First-principles data

W2MoSi5Ge in C2 | LDA | average bond length from Si to its 10 closest atoms 2.610 Å | average bond length from Ge to its 10 closest atoms 2.622 Å